| Crystal | Symmetry | Functional | Remark | Result |
|---|---|---|---|---|
| Zn₂AgGa | P4/mmm | LDA | - | theoretical bandgap 0.00 eV |
| ordered InSBr₀.₅I₀.₅ | Pmm2 | rVV10 | - | minimum optical phonon frequency ω_min at the Γ point (imaginary modes negative) 44.68 cm⁻¹ |
| NbMoN2 | Pnnm | PET-MAD-S 1.6 (machine-learned potential) | - | isotropic shear modulus μ (Hill approximation) 190.4 GPa; Young's modulus (Voigt–Reuss–Hill average) 470.1 GPa; polycrystalline Poisson's ratio ν (Hill average) 0.235; longitudinal wave velocity of the polycrystalline aggregate 7.972 km s⁻¹; polycrystalline transverse sound velocity 4.694 km s⁻¹; elastic Debye temperature θ_D 709.1 K |
| ordered Zn₀.₂Cd₀.₈S₀.₄Te₀.₆ | R3m | HSE06 | - | theoretical bandgap 0.95 eV |
| BaHfSe₃ | R3̄c | SCAN+rVV10 | - | enthalpy of formation -1.83 eV atom⁻¹ |
| MoNi | P21/m | PET-OMat-S (machine-learned potential) | - | B_0 235 GPa |
| AlInGa4P4Sb2 | P1 | PET-OMAD-S (machine-learned potential) | - | B_0 65 GPa |
| Y₂Co₃Ge | R3̄m | MS2 | doubtful: it includes the strain energy of another functional's geometry | enthalpy of formation -0.33 eV atom⁻¹ |